HfZrO4 (space group Pc), La on Hf's site next to Ta on Hf's site, polar orthorhombic phase, Hf and Zr in alternate (001) planes, charge -1, spin 1/2, about C1 symmetry | r2SCAN on HSE06 geometries | total spin population on the Hf atoms 0.01 electrons | total spin population on the La atoms 0.01 electrons | total spin population on the O atoms 0.24 electrons | total spin population on the Ta atoms 0.63 electrons | total spin population on the Zr atoms 0.12 electrons
monoclinic HfO2 (space group P21/c), Sn on Hf's site next to Sn on Hf's site, charge +1, spin 1/2, about C1 symmetry | DD-PBE0 on HSE06 geometries | total spin population on the Hf atoms -0.03 electrons | total spin population on the O atoms 1.04 electrons | total spin population on the Sn atoms -0.01 electrons
HfSiO4 (space group I41/amd), P on Si's site next to Ti on Hf's site, charge -1, spin 1, about Cs symmetry | PBEsol on HSE06 geometries | total spin population on the Hf atoms 0.12 electrons | total spin population on the O atoms 0.25 electrons | total spin population on the P atoms 0.01 electrons | total spin population on the Si atoms 0.03 electrons | total spin population on the Ti atoms 1.59 electrons